First-principles data

Crystal; Symmetry; System; Method; Calculated band gap [eV]
Cd₁₅BeO₁₆; Im3̄m; treated as non-magnetic; HSE; 0.82